{"compound": "Ta2Nb5Mo4", "space_group": "C2/m", "method": "DFT (r2SCAN)", "imaginary part of the dielectric constant due to interband transitions at 3 eV": 20, "imaginary part of the dielectric constant due to interband transitions at 5 eV": 20}
{"compound": "Sr2CaTe3", "space_group": "Immm", "method": "hybrid DFT (HSE06)", "calculated band-gap energy [eV]": 2.38}
{"compound": "Hf2ZnN", "space_group": "P6_3/mmc", "method": "DFT (r2SCAN)", "ρλ figure of merit along the worst transport axis [×10⁻¹⁶ Ω m²]": 33.3}
{"compound": "Ca12Cu6Ga", "space_group": "Im-3", "method": "DFT (r2SCAN)", "mean net atomic charge of Ca from Bader analysis [e]": 1.19, "mean net atomic charge of Cu from Bader analysis [e]": -1.70, "mean net atomic charge of Ga from Bader analysis [e]": -2.92}